Q: What does GGA-PBEsol give for Ni4TiSiO8 [F-43m]?
A: The hole effective mass m_h* harmonically averaged over directions is 1.613 m₀, the G_VRH is 68.47 GPa, the VRH-averaged elastic modulus E is 185.1 GPa, the C11 is 308.1 GPa, the C12 is 158.7 GPa and the C44 is 64.60 GPa.

Q: What does GGA-PBEsol give for YScGaN₃ [P3m1]?
A: The hole effective mass m_h* harmonically averaged over directions is 0.615 m₀, the G_VRH is 79.99 GPa, the VRH-averaged elastic modulus E is 211.1 GPa, the C11 is 347.1 GPa and the C12 is 140.1 GPa.

Task: estimate the GGA-PBE result for Al₄SbAs₂P [P4̄2m].
Answer: hole effective mass m_h* harmonically averaged over directions 0.220 m₀, G_VRH 37.86 GPa, VRH-averaged elastic modulus E 95.10 GPa, C11 100.0 GPa and C12 47.27 GPa

Task: estimate the LDA result for PZT 50/50 [I4mm] (biaxially strained by -2.4% in the (001) plane, cell otherwise fixed).
Answer: hole effective mass m_h* harmonically averaged over directions 0.450 m₀

Task: estimate the r²SCAN result for MgVAsO₆ [Cm] (remark: doubtful).
Answer: hole effective mass m_h* harmonically averaged over directions 4.296 m₀

Q: What does PBE+D3(BJ) give for GaBP2 [P3m1] (+0.8% biaxial strain in the (0001) plane)?
A: The hole effective mass m_h* harmonically averaged over directions is 0.324 m₀, the ΔE vs. the undeformed cell is 1.377 meV/atom and the average in-plane stress (tensile positive) is 1.896 GPa.

Q: What does r²SCAN give for Ca₄PSbO [Cmcm] (ordering with Amm2 symmetry, 78% of pairs unlike)?
A: The hole effective mass m_h* harmonically averaged over directions is 0.334 m₀.

Experiment gives unstrained Si (Fd-3m) a hole mass of 0.56 m_e (averaged mass).
Task: estimate the GGA-PBEsol result for open-framework silicon (Si24) (uniaxial strain ε = -1.2% along [010]).
Answer: hole effective mass m_h* harmonically averaged over directions 0.291 m₀